Calculated properties

Q: What does r2SCAN+rVV10 give for Rh substituting for Ti in Sn2TiO4 [P42/mbc] (1 in 4)?
A: The substitution energy E_sub is 7.18 eV.

Q: What does DFT (LDA) give for C substituting for P in Al2PBi [I-42d] (1 in 8) (remark: doubtful: it includes the strain energy of another functional's geometry)?
A: The substitution energy E_sub is 2.04 eV.

Task: estimate the hybrid DFT (HSE06) result for P on the Sb site (P_Sb) in FrMnSb [P4/nmm] (site fraction 1/8).
Answer: substitution energy E_sub -0.07 eV

Task: estimate the SevenNet-l3i5 (machine-learned potential) result for Ti on the Ta site (Ti_Ta) in CrB-type TaB (site fraction 1/14).
Answer: substitution energy E_sub -0.34 eV

Q: What does DFT (r2SCAN) give for H substituting for O (site 2 of 2) in PdSO4 [C2/c] (1 in 32) (remark: doubtful: it includes the strain energy of another functional's geometry)?
A: The substitution energy E_sub is 2.97 eV.

Task: estimate the r2SCAN+D3(BJ) result for Ta on the Zr site (Ta_Zr) in CdI2-type ZrTe₂ (site fraction 1/9).
Answer: substitution energy E_sub 2.24 eV

Task: estimate the hybrid DFT (HSE06) result for P on the Se site (P_Se) (site 4 of 4) in PbSnSe₂ [P2/m] (site fraction 1/16) (remark: doubtful: it includes the strain energy of another functional's geometry).
Answer: substitution energy E_sub 1.17 eV

Q: What does DFT (r2SCAN) give for Cd substituting for Pd (8-fold site) in Pd4CuIn3 [P4/mmm] (1 in 16)?
A: The substitution energy E_sub is 1.75 eV.

Task: estimate the hybrid DFT (HSE06) result for S on the O site (S_O) (site 4 of 4) in BaH₂O₇Br₂ [C2/c] (site fraction 1/14).
Answer: substitution energy E_sub 1.98 eV

Q: What does mBEEF give for Cd substituting for Zn (site 1 of 3) in Mg2Zn5O7 [C2/m] (1 in 15) (remark: doubtful: it includes the strain energy of another functional's geometry)?
A: The substitution energy E_sub is 1.18 eV.

Q: What does DFT (r2SCAN) give for S on the P site (S_P) in In₃P₂O₈ [I-43d] (site fraction 1/8)?
A: The substitution energy E_sub is 6.04 eV.

Q: What does hybrid DFT (HSE06) give for Mn on the Rh site (Mn_Rh) in Hf₃Rh₂PdGaAl₂ [Cm] (site fraction 1/6) (remark: doubtful: the run may have ended in a false, metastable or unconverged electronic or spin state)?
A: The substitution energy E_sub is 3.91 eV.

Q: What does DFT (r2SCAN) give for Sn on the Ir site (Sn_Ir) in Ba₂IrO₄ [I4/mmm] (site fraction 1/5)?
A: The substitution energy E_sub is -3.36 eV.

Q: What does hybrid DFT (HSE06) give for Fe on the Pd site (Fe_Pd) in Pd₃Se₈ [R-3] (site fraction 1/9) (remark: doubtful: it includes the strain energy of another functional's geometry)?
A: The substitution energy E_sub is 0.39 eV.

Task: estimate the r2SCAN+SOC result for Cd on the In site (Cd_In) in Ti₃In [Pm-3n] (site fraction 1/8).
Answer: substitution energy E_sub 0.68 eV

Q: What does vdW-DF3-opt2 give for Ti on the Pd site (Ti_Pd) in A15 V₃Pd [Pm-3n] (site fraction 1/8)?
A: The substitution energy E_sub is 0.25 eV.

Task: estimate the SevenNet-l3i5 (machine-learned potential) result for W on the Ta site (W_Ta) in TiTaRuCo [Pmmm] (site fraction 1/8).
Answer: substitution energy E_sub 0.65 eV

Q: What does DFT (LDA) give for Te substituting for Sb (site 3 of 4) in In6PAsSb4 [P1] (1 in 8) (remark: doubtful: it includes the strain energy of another functional's geometry)?
A: The substitution energy E_sub is -0.02 eV.

Q: What does r2SCAN+SOC give for Ag substituting for In in LaInAl [P31m] (1 in 9) (remark: doubtful: it includes the strain energy of another functional's geometry)?
A: The substitution energy E_sub is 0.51 eV.

Task: estimate the vdW-DF2 result for N on the C site (N_C) in Ti₂AlC MAX phase [P6₃/mmc] (site fraction 1/8) (remark: doubtful: it includes the strain energy of another functional's geometry).
Answer: substitution energy E_sub -2.03 eV

Q: What does PET-OMat-S (machine-learned potential) give for Li on the Cu site (Li_Cu) (6-fold site) in CuFeSb [R-3m] (site fraction 1/8)?
A: The substitution energy E_sub is -0.34 eV.

Task: estimate the WC result for Pb on the In site (Pb_In) (site 1 of 5) in In₅GaP₄Sb₂ [Pm] (site fraction 1/10) (remark: doubtful: it includes the strain energy of another functional's geometry).
Answer: substitution energy E_sub 1.24 eV

Q: What does DFT (r2SCAN) give for As on the S site (As_S) (4-fold site) in Sc₂MnS₄ [C2/m] (site fraction 1/16)?
A: The substitution energy E_sub is 2.97 eV.

Task: estimate the hybrid DFT (HSE06) result for Ni on the Pt site (Ni_Pt) in TaPt [P4/nmm] (site fraction 1/16) (remark: doubtful: it includes the strain energy of another functional's geometry).
Answer: substitution energy E_sub 1.06 eV